DFT results

1. CmSF (P4/nmm): r²SCAN electron effective mass in the ab plane 0.38 mₑ, m<sub>e</sub>* along c 1.1 mₑ
2. C10H16Cl6 (C2/c): r2SCAN+rVV10 electron effective mass along the b axis 1.5 mₑ, electron effective mass along the a axis 2.2 mₑ
3. C6H2PO2F5 (P21): r2SCAN+rVV10 electron effective mass along the b axis 3.4 mₑ, electron effective mass perpendicular to the bc plane 5.2 mₑ, m<sub>e</sub>* along c 49 mₑ
4. Cs<sub>2</sub>LaLuS<sub>4</sub> (P-3m1): r2SCAN+rVV10 electron effective mass in the ab plane 0.56 mₑ, m<sub>e</sub>* along c 0.79 mₑ
5. SrIrTeO<sub>6</sub> (P312): r²SCAN electron effective mass in the ab plane 8.9 mₑ
6. ZrS<sub>4</sub>Cl<sub>6</sub> (P-1): r2SCAN+rVV10 electron effective mass at 18° from the c axis 10 mₑ, electron effective mass at 19° from the normal to the ac plane 23 mₑ, electron m* at 15° relative to the a axis 32 mₑ
7. Fr<sub>2</sub>TlNbO<sub>4</sub> (I-4): r²SCAN electron effective mass in the ab plane 0.90 mₑ, m<sub>e</sub>* along c 0.38 mₑ
8. CsCuNpSe<sub>3</sub> (Cmcm): r2SCAN+rVV10 electron effective mass along the a axis 2.1 mₑ, m<sub>e</sub>* along c 4.2 mₑ, electron effective mass along the b axis 47 mₑ
9. YZnInTe<sub>3</sub> (Pnma): r2SCAN+rVV10 electron effective mass along the b axis 0.39 mₑ, m<sub>e</sub>* along c 0.44 mₑ, electron effective mass along the a axis 0.87 mₑ
10. Ba8Bi4OF2 (I4/mmm): r2SCAN+rVV10 electron effective mass in the ab plane 0.40 mₑ
11. Sr2AgN (R-3m): r2SCAN+rVV10 electron effective mass in the ab plane 0.25 mₑ, m<sub>e</sub>* along c 0.16 mₑ
12. Tl3Ce2PrS6 (C2/m): r2SCAN+rVV10 electron effective mass along the a axis 5.8 mₑ, conduction-band effective mass normal to the (001) plane 7.9 mₑ, electron effective mass along the b axis 8.9 mₑ
13. Cs2RbOsO4 (C2): r²SCAN electron m* at 5° relative to the a axis 1.4 mₑ, electron effective mass m<sub>e</sub>* at 5° from the (001) normal 2.9 mₑ, electron effective mass along the b axis 3.8 mₑ
14. AgScTe<sub>2</sub> (R3m): r2SCAN+rVV10 electron effective mass in the ab plane 0.53 mₑ, m<sub>e</sub>* along c 0.81 mₑ
15. BaB<sub>2</sub>C<sub>2</sub> (I4/mcm): r²SCAN electron effective mass in the ab plane 0.58 mₑ, m<sub>e</sub>* along c 1.4 mₑ
16. MgScGaO<sub>4</sub> (Imma): r²SCAN electron effective mass along the a axis 0.43 mₑ, electron effective mass along the b axis 0.48 mₑ, m<sub>e</sub>* along c 0.49 mₑ